Calculated properties

formula  system  theory  remark  result
oxidation of the Si–Ge bond in the SiGe cluster model SiH2(GeH3)-GeH3 by ClO⁻ in water  3 further explicit waters, etchant at 1 mol/L, multistep oxidation  r²SCAN-D4/SMD//B3LYP-D4  this method missed its lab check; ωB97M-V's barriers for Ge and SiGe are far above those from measured etch rates  maximum Gibbs energy rise from the reactants or any minimum to a later transition state at 25 °C 45.8 kJ/mol; base-10 logarithm of the per-bond Eyring rate in s⁻¹ at 25 °C and an etchant concentration of 1 mol L⁻¹ 4.8
aqueous cleavage of the Sn-O bond of Sn(OH)3-OZn(OH)(H2O)2 (a cluster model of an oxide of In, Ga, Zn or Sn, such as IGZO or ITO) by HF2⁻  3 further explicit waters, etchant at 1 mol/L, an alternative to the lowest path found, a path on which the metal first binds the new group  r²SCAN-D4/SMD//B3LYP-D4  this method missed its lab check; the metal has fewer neighbors than in many solids, so may react far more easily than its film; the metal may hold too few waters; ωB97M-V's barriers on metals are below measured ones; forms with a further bridge, which can be much lower, were left out  maximum Gibbs energy rise from the reactants or any minimum to a later transition state at 25 °C 68.7 kJ/mol
Si–N bond cleavage in SiF3-NHSiH3 (silicon nitride cluster model) via acid hydrolysis with aqueous H3O⁺  3 further explicit waters, etchant at 1 mol/L, associative path  ωB97M-V/C-PCM//B3LYP-D4  this method missed its lab check; probably too high, as the hydronium must stay beside the bond; ωB97M-V's Si-N barriers are far below those from measured etch rates  maximum Gibbs energy rise from the reactants or any minimum to a later transition state at 25 °C 72.3 kJ/mol; base-10 logarithm of the per-bond Eyring rate in s⁻¹ at 25 °C and an etchant concentration of 1 mol L⁻¹ 0.1
wet-etch step in which H3PO4 in water breaks the Ga-As bond of the GaAs cluster model Ga(OH)2(H2O)-AsH2  1 further explicit water, etchant at 1 mol/L, a path on which the metal first binds the new group  r²SCAN-D4/SMD//B3LYP-D4  this method missed its lab check; the metal has fewer neighbors than in many solids, so may react far more easily than its film; the metal may hold too few waters; ωB97M-V's barriers on metals are below measured ones  maximum Gibbs energy rise from the reactants or any minimum to a later transition state at 25 °C 52.8 kJ/mol; base-10 logarithm of the per-bond Eyring rate in s⁻¹ at 25 °C and an etchant concentration of 1 mol L⁻¹ 3.5